Nb2Pt [I4/mcm] was studied in PBEsol, where its lowest ω_opt(Γ) (< 0 if imaginary) equals 87.49 cm⁻¹. Within HSE12s, a neutral Ca self-interstitial in orthorhombic Ga₅AgCa₆ [Cmmm, orthorhombic] (36-site supercell) is found to have an average DOS within approximately ±0.4 eV of the Fermi level of 0.414 states/eV per atom. monoclinic Sc₈Se₆Te₅S [Pm, monoclinic] was studied in HSE03, where its calculated band-gap energy equals 1.00 eV. Within HSE06, the orthorhombic HfB(001) surface [Cmcm, orthorhombic] (film thickness 9.6 Å) is found to have a calculated band-gap energy of 0.00 eV. When bulk HfB (phase not stated) is measured, the band gap is 0 eV (a metal, no gap). Within AM05, a neutral interstitial H atom in monoclinic RuNb₂Si₂ [C2/m, monoclinic] (relative to the pure elements, supercell of 30 atoms) (remark: doubtful: it includes the strain energy of another functional's geometry) is found to have an E_form of -0.53 eV. Within r2SCAN, a neutral interstitial H atom in tetragonal PtMo₂Ti₃ [P4/mmm, tetragonal] (24-site supercell) is found to have a largest atomic shift in the host crystal of 0.080 Å. Within WC, the tetragonal SnZr₂(100) surface [P4/nmm, tetragonal] (film thickness 10.2 Å) (remark: doubtful: it includes the strain energy of another functional's geometry) is found to have a surface energy σ of 1.96 J/m^2. The neutral Cr vacancy in cubic AlCr₄Te₈ [F-43m, cubic] (26-site supercell) was studied in PBEsol, where its average DOS within approximately ±0.4 eV of the Fermi level equals 0.419 states/eV per atom, its DOS spin polarization near EF equals 37.83 %, its total magnetization of the cell equals 16.88 Bohr magnetons and its largest local spin magnetic moment μ_spin equals 2.869 Bohr magnetons. Within LDA, the orthorhombic NaIO₃(100) surface [Pnma, orthorhombic] (film thickness 12.8 Å) is found to have an E_vac − E_VBM of 6.95 eV. the orthorhombic CoFe₃Mn(110) surface [Imm2, orthorhombic] (film thickness 7.9 Å) was studied in MEAM (force field), where its surface energy σ equals 1.89 J/m^2. the double perovskite TaYSr₂O₆(010) surface (film thickness 8.8 Å) was studied in r²SCAN+D3(BJ)-ATM, where its surface energy σ equals 1.41 J/m^2. Within BEEF-vdW, the (11-20) surface of Zr2NiAsP [P63/mmc] (5.7 Å film) is found to have a calculated band-gap energy of 0.00 eV. A Bi-for-In substitution in trigonal InSiTe₃ [P-31m, trigonal] (on 1 of 6 sublattice sites) was studied in MACE-MPA-0 (machine-learned potential) (remark: doubtful: it includes the strain energy of another functional's geometry), where its ΔE_sub equals 0.09 eV. The neutral La vacancy (20-fold site) in rhombohedral Al₇Ag₂La₃ [R-3m, rhombohedral] (relative to the pure elements, supercell of 48 atoms) was studied in AM05 (remark: doubtful: it includes the strain energy of another functional's geometry), where its E_form equals 3.61 eV. Within r²SCAN+SOC, a neutral Ba-on-Ca antisite defect (next to 12 Al, 3 Ba and 1 Ca) in rhombohedral ordered Ba₀.₂₅Ca₀.₇₅Al₂ [R3m, rhombohedral] (relative to the pure elements, supercell of 48 atoms) is found to have an E_form of 0.33 eV. A Cu-for-Ir substitution in rhombohedral IrRuMo₃W₃ [R3, rhombohedral] (on 1 of 4 sublattice sites) was studied in PBEsol, where its average DOS within approximately ±0.4 eV of the Fermi level equals 0.963 states/eV per atom. Within SevenNet-0 (machine-learned potential), Ag8Cu [P-1] is found to have a mean atomic volume of 17.4 Å³ per atom. the trigonal Cu₄NiCo(11-20) surface [P3m1, trigonal] (film thickness 5.0 Å) was studied in AM05, where its average DOS within approximately ±0.2 eV of the Fermi level equals 0.788 states/eV per atom, its DOS spin polarization near EF equals -54.30 % and its largest local spin magnetic moment μ_spin equals 1.871 Bohr magnetons. trigonal VLaN₂ [P3₁21, trigonal] was studied in HSE12s, where its average DOS within approximately ±0.4 eV of the Fermi level equals 0.453 states/eV per atom. the tetragonal Al₃IrFe₂(110) surface [P4/mmm, tetragonal] (film thickness 4.1 Å) was studied in mBEEF (remark: doubtful), where its average DOS within approximately ±0.2 eV of the Fermi level equals 0.625 states/eV per atom. A neutral interstitial H atom in orthorhombic Sn₂Pt₃ [Cmcm, orthorhombic] (30-site supercell) was studied in r²SCAN+D3(BJ)-ATM, where its average DOS within approximately ±0.4 eV of the Fermi level equals 0.342 states/eV per atom. Within HSE06, a Sb-for-Te substitution (next to 4 Hg) in orthorhombic Hg₃CdSTe₃ [Amm2, orthorhombic] (doped with 16.7% antimony) is found to have a calculated energy gap between occupied and unoccupied states of 0.000 eV. Within r²SCAN+rVV10, a Ga-for-Sn substitution in atokite (SnPd₃) (on 1 of 8 sublattice sites) is found to have a ΔE_sub of 0.32 eV. the perite BiPbO₂Cl(110) surface (film thickness 5.1 Å) was studied in LDA, where its surface energy σ equals 0.53 J/m^2. Within HSE06, the trigonal GaBN₂(11-20) surface [P3m1, trigonal] (film thickness 4.3 Å) is found to have an electron affinity of 3.11 eV. Within r2SCAN, the orthorhombic Mo₂WGe₆(100) surface [Fmmm, orthorhombic] (film thickness 4.7 Å) is found to have a surface energy σ of 1.69 J/m^2. Within r²SCAN-L, the D019 SnTi₃(10-11) surface [P6₃/mmc, hexagonal] (film thickness 10.3 Å) is found to have an average DOS within approximately ±0.2 eV of the Fermi level of 1.322 states/eV per atom. Within r2SCAN, a Cl-for-F substitution (next to 4 Rb) in tetragonal PdRb₃F₅ [P4/mbm, tetragonal] (on 1 of 20 sublattice sites) is found to have a ΔE_sub of 1.60 eV. Within PBEsol, a neutral Rh vacancy in RhCuAl2 [Fm-3m] (32-atom cell) is found to have an average DOS within approximately ±0.4 eV of the Fermi level of 0.378 states/eV per atom. Within HSE06, triclinic HgCd₅S₂Se₄ [P1, triclinic] (remark: doubtful: it includes the strain energy of another functional's geometry) is found to have a ΔE_mix vs. Cc Cd₃SSe₂ and Cc Hg₃SSe₂ of 2.990 meV atom⁻¹. Within r²SCAN+SOC, the cubic NbRb₂Cl₆(111) surface [Fm-3m, cubic] (film thickness 5.7 Å) is found to have an average DOS within approximately ±0.2 eV of the Fermi level of 1.229 states/eV per atom. A Sn-for-Ti substitution (site 2 of 2) in Ni3Ti-type Pt₃Ti (on 1 of 8 sublattice sites) was studied in SCAN+rVV10 (remark: doubtful: the average over energy may be far from the value at the Fermi level itself, and can even change the other way), where its average DOS within approximately ±0.4 eV of the Fermi level equals 0.486 states/eV per atom.